According to r2SCAN+rVV10, polar o-Hf0.5Zr0.5O2 with 6.25% of the cations replaced by Y and 1.56% of the O sites left vacant as compensation (0% biaxially strained (001) film, disorder represented by a single Hf15Zr15Y2O63 SQS, concerted polarization flip along the tetragonal pathway) has a volume per cation at the transition state of 33.87 Å³ and a calculated band gap (at the transition state) of 4.23 eV.
According to rev-vdW-DF2, AlFI(a) → AlF(a) + I(a) on the Al-terminated (110) face of Al3Ti (remark: this method puts whole depositions too far uphill) has a reaction energy for separately adsorbed reactants and products of 0.29 eV.